Calculated properties

hybrid DFT (HSE06) predicts that SbGaN2 in P3m1 has a calculated smallest direct gap of 1.169 eV.

HSEsol gives YLaO3 in P3m1 a calculated smallest direct gap of 5.955 eV.

DFT (PBEsol) gives CdMg2Ge3O6 in Cm a calculated smallest direct gap of 1.481 eV.

vdW-DF gives ordered AlSe0.5S0.5 in P-3m1 (on the lattice of Ga2SeS) a calculated smallest direct gap of 2.433 eV.

When Ga2O3 (R-3c) is measured, the smallest direct gap is 5.3 eV (α (corundum)). PBE0@PBE predicts that α-Ga2O3 has a calculated smallest direct gap of 5.348 eV.

hybrid DFT (HSE06) gives TiZrBa2O6 in Amm2 (+3.38% shear strain between [010] and [100]) a calculated smallest direct gap of 4.533 eV.

HSE06@PBE predicts that ordered In0.75Ga0.25Te in P3m1 has a calculated smallest direct gap of 0.713 eV.

DFT (PBE) gives HgZnSSe in Pmm2 (on the lattice of CdZnSSe) (remark: doubtful: the gap is so narrow that the bands may be crossed or inverted) a calculated smallest direct gap of 0.084 eV.

DFT (LDA) predicts that Ta3NbO10 in Pm has a calculated smallest direct gap of 2.376 eV.

HSE06@PBE gives In2GaAlO6 in Cm (-3% uniaxial strain along [010], other dimensions held) a calculated smallest direct gap of 3.280 eV.

PBE0@PBE gives Zn2Cs2Cl3Br3 in P-6m2 a calculated smallest direct gap of 5.511 eV.

PBE0@PBE predicts that AlGaLi2O4 in C2/m (+1% biaxial strain in the (001) plane) has a calculated smallest direct gap of 7.090 eV.

GLLB-SC gives ordered Ge0.5Si0.5O2 in C2 (+1% biaxial strain in the (010) plane) a calculated smallest direct gap of 6.724 eV.

DFT (LDA) gives Pb2TiSnO6 in P4mm (+2% biaxial strain in the (001) plane, other dimensions held) a calculated smallest direct gap of 1.955 eV.

DFT (PBEsol) gives CdAs2O6 in P-31m a calculated smallest direct gap of 2.478 eV.

DFT (r2SCAN) gives a sheet of B2PN (+1.5% biaxial strain in its plane) a calculated smallest direct gap of 2.259 eV.